Calculated properties

formula & symmetry & functional & bulk modulus [GPa] \\
\hline
Cu2 Li1 O4 V1 & I-42m & r²SCAN+U+rVV10 & 102 \\